At the rev-vdW-DF2 level, the reaction CH3CC(O)CCHCHC* → CH2CC(O)CCHCHC* + H* on Ir(111) shows a transition-state C–H bond length for the bond being broken of 1.52 Å, an absolute value of the transition-state imaginary frequency, frozen slab of 736 cm-1, a q_ads(TS), net Bader charge of -0.67 e and a change in forward activation energy on including zero-point energy of -0.11 eV.